Computed values

| Crystal | Symmetry | System | Functional | Calculated HOMO-LUMO gap [eV] |
|---|---|---|---|---|
| monoclinic SnZnAsSb | Cc, no. 9 | Pb_Sn, sublattice concentration 1/8 | GGA-PBEsol | 0.000 |